Simulation summary

When MoTiTe₄ in P6̄m2 (+3% isotropic strain within the (0001) plane) is calculated with rev-vdW-DF2, the near-Fermi-level density of states (DOS, window half-width ≈ 0.2 eV) is 0.319 states/eV per atom and the half-trace of the in-plane stress tensor (compression negative) is 3.390 GPa.
We ran DFT-HSE06 on cubic perovskite barium titanate (-3% isotropic strain within the (110) plane) and found that its calculated lowest direct bandgap is 2.936 eV. In the lab, unstrained BaTiO3 (Pm-3m) shows a band gap of 3.41 eV (thermal gap from high-temperature equilibrium conductivity (above 600 C), conductivity minimum vs PO2).
When Sn₄S₅Se₃ in P3m1 (+1% isotropic strain within the (0001) plane) is calculated with PBE+D3(BJ), the harmonic mean of the directional hole effective masses is 0.620 m0, the strain energy per atom is 1.871 meV per atom and the half-trace of the in-plane stress tensor (compression negative) is 1.338 GPa.
When WGeSi2O8 in P3m1 is calculated with DFT-PBE, the calculated band gap is 0.00 eV.
When PtMoTe₄ in P6̄m2 is calculated with rVV10, the bulk modulus is 37 GPa.
We ran DFT-PBEsol on TaNb2WC4 in Pmm2 (+1.5% biaxial strain in the (001) plane) and found that its lattice parameter a is 2.892 Å, its cell parameter along the b axis is 3.029 Å, its cell length c is 10.29 Å, its theoretical density is 11.03 g/cm^3, its mean nearest-neighbor separation is 2.242 Å and its minimum first-shell coordination distance d_min of C is 2.186 Å.
We ran DFT-PBEsol on Sr₃GeS in P3m1 and found that its theoretical density is 3.588 g/cm^3, its mean nearest-neighbor separation is 3.018 Å, its lattice parameter a is 4.848 Å, its cell length c is 8.357 Å and its average S-site bond length (7 nearest neighbors) is 3.382 Å.
We ran MACE-MPA-0 (machine-learned potential) on Au4In7Sn in P-43m (remark: without LO-TO splitting) and found that its maximum zone-center phonon frequency (no LO-TO splitting) is 131 cm⁻¹.